KAuS5 in Ibam / DFT-r2SCAN / theoretical minimum vertical gap between the valence and conduction bands 2.01 eV / theoretical fundamental gap including spin–orbit effects 1.92 eV
NbO₂ in P2₁/c, #14 / DFT-HSE06 / theoretical minimum vertical gap between the valence and conduction bands 1.57 eV / theoretical fundamental gap including spin–orbit effects 1.16 eV; vs experiment: NbO2 (I41/a): band gap = 0.88 eV
La₂O₂Se in I4/mmm, #139 / DFT-HSE06 / theoretical minimum vertical gap between the valence and conduction bands 3.57 eV / theoretical fundamental gap including spin–orbit effects 3.30 eV / theoretical direct band gap with SOC 3.42 eV
Cs2PdSe2 in Immm / DFT-HSE06 / theoretical minimum vertical gap between the valence and conduction bands 2.39 eV / theoretical fundamental gap including spin–orbit effects 1.89 eV
PuUSr₂O₆ in P2₁/c, #14 / DFT-HSE06 / theoretical minimum vertical gap between the valence and conduction bands 2.47 eV
GaRhVLi in F-43m, #216 / DFT-HSE06 / theoretical minimum vertical gap between the valence and conduction bands 1.04 eV / theoretical fundamental gap including spin–orbit effects 1.01 eV
InCs₂P in Amm2, #38 / DFT-HSE06 / theoretical minimum vertical gap between the valence and conduction bands 0.74 eV / theoretical fundamental gap including spin–orbit effects 0.70 eV
TaCrMg₂N₄ in P2/m, #10 / DFT-HSE06 / theoretical minimum vertical gap between the valence and conduction bands 1.66 eV / theoretical fundamental gap including spin–orbit effects 1.64 eV